Task: estimate the r2SCAN result for tetragonal V-Mo compound VMo2 (space group I4/mmm).
Answer: a 3.091 angstrom and unit-cell edge length c 9.270 angstrom